- BN (space group F-43m), C on N's site next to C on N's site, charge -1, spin 1/2, about C2v symmetry, nucleus: B with 4 N at 1.56 to 1.57 Å, 3.97 Å from the atom with the most spin, mean of 2 alike: HSE06 quadrupole coupling eQVzz/h of ¹¹B -0.09 MHz, net spin on the atom (in its Voronoi cell) 0.006 electrons, net s spin on the atom (in its PAW sphere) 0.001 electrons, net p spin on the atom (in its PAW sphere) 0.004 electrons